Simulation summary

r2SCAN+rVV10 run on monoclinic rubidium potassium iron sulfide RbKFe₂S₄ (#5) finished: cell volume per atom = 25.1 Å³ per atom